When the initial uptake of SiCl4 with no inhibitor on bare Si(100), with buckled dimers (p(2×2)) versus amorphous Si2N2O with 1.7 NH2, 3.4 OH and 3.4 NH per nm² (precursor at 10 Pa) is calculated with transition-state theory on rev-vdW-DF2//r2SCAN+rVV10 (no better than guessing on published processes) (remark: this method missed its lab check on sticking probabilities; first steps on ideal surfaces, not a film's selectivity; one patch of a glass that a learned potential made; the slab has a lower form; this approach missed its lab check on selectivity; uptake on bare Si may be too low), the Δlog₁₀(uptake rate) at 400 °C (bare Si minus Si$_2$N$_2$O) is 2.9 and the Δlog₁₀(uptake rate) at 500 °C (bare Si minus Si$_2$N$_2$O) is 2.5.